Calculated properties

With rVV10, we obtain for Ac2H2ClFI2 (space group R3m) (1 + 1 superlattice) a mean electron mass of 0.79 electron masses.
With MS-PBEl, we obtain for LaGaTe2 (space group Pmn21) a mean electron mass of 0.37 electron masses.
With BLYP, we obtain for MgHgCd2Se4 (space group I-4) (1 + 1 superlattice) a mean electron mass of 0.06 electron masses.
Calculations on Lu2TaNbO8 (space group C2) (1 + 1 superlattice) with r²SCAN yield a mean electron mass of 3.10 electron masses.
With mTASK, we obtain for Al₂SeSBrCl (space group Pm, No. 6) (1 + 1 superlattice) (remark: doubtful) a mean electron mass of 0.47 electron masses.
With PBEsol+D3(BJ), we obtain for Ca₂PN₃ (space group Cmc2₁, No. 36) (remark: doubtful) a mean electron mass of 0.84 electron masses.
Calculations on Bi₂Se₂ICl (space group P3m1, No. 156) (1 + 1 superlattice) with optPBE-vdW yield a mean electron mass of 0.37 electron masses.
With GGA-PBEsol, we obtain for Cu₂InAlS₂TeSe (space group P1, No. 1) (1 + 1 superlattice) a mean electron mass of 0.10 electron masses.
Calculations on cubic BAs with LDA yield a mean electron mass of 0.29 electron masses.
Calculations on CaLaCuSe₃ (space group P2₁/m, No. 11) with r²SCAN yield a mean electron mass of 0.54 electron masses.
Calculations on Ba₂SrMgS₄ (space group P2/m, No. 10) with HSE yield a mean electron mass of 0.45 electron masses.
With MS0, we obtain for Zn₂SiGeP₂Sb₂ (space group P1, No. 1) (1 + 1 superlattice) (remark: doubtful) a mean electron mass of 0.17 electron masses.
Calculations on CdHgC₂N₄ (space group R3̄m, No. 166) (1 + 1 superlattice) with LDA yield a mean electron mass of 0.64 electron masses.
Calculations on In₂Ga₂P₂AsSb (space group C2, No. 5) (3 + 3 superlattice) with GGA-PBEsol (remark: doubtful: the gap is so narrow that the bands may be inverted) yield a mean electron mass of 0.02 electron masses.
Calculations on CsRbMg2Sb2 (space group P4mm) with HSE yield a mean electron mass of 0.28 electron masses.
With HSE, we obtain for delafossite CuGaO₂ (space group R3̄m, No. 166) a mean electron mass of 0.46 electron masses.
With LDA, we obtain for CaPbTl2Se2Br2 (space group R3m) (1 + 1 superlattice) a mean electron mass of 0.52 electron masses.
Calculations on Cs₂HfF₄Br₂ (space group C2/m, No. 12) with GGA-PBEsol yield a mean electron mass of 2.18 electron masses.
Calculations on NaLiCa₂Cl₆ (space group R3, No. 146) (2 + 2 superlattice) with HSE yield a mean electron mass of 0.42 electron masses.
With TASK, we obtain for cubic perovskite YAlO3 (space group Pm-3m) a mean electron mass of 0.50 electron masses.
With LDA, we obtain for GeSeS (space group P2₁/c, No. 14) (2 + 2 superlattice) a mean electron mass of 0.71 electron masses.
With MS0, we obtain for ZnGePSb (space group Cc, No. 9) (remark: doubtful) a mean electron mass of 0.06 electron masses.
With LDA, we obtain for Cs2Au2TeSe (space group Amm2) (1 + 1 superlattice) a mean electron mass of 0.43 electron masses.
With r²SCAN+D4, we obtain for MgSiAsP (space group I2₁2₁2₁, No. 24) (1 + 1 superlattice) a mean electron mass of 0.34 electron masses.
Calculations on Hf₂Au₂InGa (space group R3m, No. 160) (1 + 1 superlattice) with HSE12 yield a mean electron mass of 0.32 electron masses.
With r²SCAN, we obtain for In₂Se₂TeS (space group Cm, No. 8) (1 + 1 superlattice) a mean electron mass of 0.49 electron masses.
With SCAN, we obtain for ferroelectric LiTaO₃ (space group R3c, No. 161) a mean electron mass of 1.25 electron masses.
With GGA-PBEsol, we obtain for Cu2InGaO4 (space group R-3m) (1 + 1 superlattice) a mean electron mass of 0.47 electron masses.
Calculations on Na₂SrSeS (space group P3̄m1, No. 164) (4 + 4 superlattice) with HSE yield a mean electron mass of 0.26 electron masses.
With LDA, we obtain for K2CAs2 (space group C2/m) (remark: doubtful) a mean electron mass of 1.23 electron masses.
With r²SCAN, we obtain for YLuNb2O8 (space group P-1) (2 + 2 superlattice) (remark: doubtful) a mean electron mass of 1.71 electron masses.
With SCAN, we obtain for MgSnPAs (space group Cc) a mean electron mass of 0.12 electron masses.